Computed values

r²SCAN gives trigonal MgCdZn2S4 (space group P3m1) a harmonic mean of the directional hole effective masses of 0.578 m_0.

LDA predicts that 2H-WSSe (space group P6_3mc) has a harmonic mean of the directional hole effective masses of 0.715 m_0.

GGA-PBEsol gives tetragonal γ-lithium aluminum oxide (under biaxial strain of -0.8% in the (001) plane) a harmonic mean of the directional hole effective masses of 2.474 m_0, an elastic strain energy of 0.747 meV per atom and a mean in-plane stress (negative in compression) of -1.165 GPa.

GGA-PBE predicts that rhombohedral Li4CuF5 (space group R-3m) (remark: doubtful) has a harmonic mean of the directional hole effective masses of 5.545 m_0.

GGA-PBEsol gives cubic CsTlCl3 (cesium thallium trichloride) (space group Fm-3m) (-1% uniaxial strain parallel to [110]) (remark: doubtful) a harmonic mean of the directional hole effective masses of 0.573 m_0.

r²SCAN gives rhombohedral Li8HfO6 (space group R-3) (at 2.5 GPa) a harmonic mean of the directional hole effective masses of 1.331 m_0.

LDA gives rock-salt CsF (space group Fm-3m) a harmonic mean of the directional hole effective masses of 1.747 m_0.

GGA-PBE predicts that rhombohedral ordered In1.5Ga0.5O3 (space group R3) (under biaxial strain of -1.6% in the (0001) plane) (remark: doubtful) has a harmonic mean of the directional hole effective masses of 1.539 m_0.

LDA gives monoclinic SnCO4 (space group C2) (remark: doubtful) a harmonic mean of the directional hole effective masses of 8.941 m_0.

MS2 gives hexagonal MoSeTe (space group P-6m2) a harmonic mean of the directional hole effective masses of 0.760 m_0.

GGA-PBE gives InAl2AsP2 (space group Cm) a harmonic mean of the directional hole effective masses of 0.240 m_0.

GGA-PBEsol gives a 2D sheet of BiScSTe2 a harmonic mean of the directional hole effective masses of 0.360 m_0.

r²SCAN gives Ta3VSe10 (space group Amm2) (remark: doubtful) a harmonic mean of the directional hole effective masses of 0.724 m_0.

AM05 predicts that trigonal ordered ZnS0.75Te0.25 (space group P3m1) has a harmonic mean of the directional hole effective masses of 0.274 m_0.

r²SCAN gives orthorhombic Ge2ZrSiO6 (space group Pmm2) (with the lattice vectors of Ge2ZrTiO6) a harmonic mean of the directional hole effective masses of 0.703 m_0.

revPBE predicts that InTaCl8 (space group P2) (remark: doubtful) has a harmonic mean of the directional hole effective masses of 3.845 m_0.

GGA-PBE predicts that rhombohedral Li2TaNbO6 (space group R3) (+1.5% uniaxial strain parallel to [1-100]) has a harmonic mean of the directional hole effective masses of 2.012 m_0.

GGA-PBE gives trigonal TiSiC2 (space group P3m1) a harmonic mean of the directional hole effective masses of 0.575 m_0.

r²SCAN predicts that trigonal Ga2Al3BN6 (space group P3m1) has a harmonic mean of the directional hole effective masses of 0.776 m_0.

r²SCAN gives rhombohedral InBAsSb (space group R3m) (remark: doubtful: the gap is so narrow that the bands may be inverted) a harmonic mean of the directional hole effective masses of 0.082 m_0.

GGA-PBEsol gives tetragonal LuYAl2O6 (space group P4/mmm) (at 3 GPa) a harmonic mean of the directional hole effective masses of 0.724 m_0.

GGA-PBEsol gives rhombohedral PbCdSe2 (space group R-3m) (remark: doubtful: the gap is so narrow that the bands may be inverted) a harmonic mean of the directional hole effective masses of 0.404 m_0.

LDA predicts that tetragonal KLaSn2O6 (space group P4/mmm) (remark: doubtful) has a harmonic mean of the directional hole effective masses of 1.855 m_0.

mBJ gives Al5PAs2Sb2 (space group Cm) a harmonic mean of the directional hole effective masses of 0.371 m_0.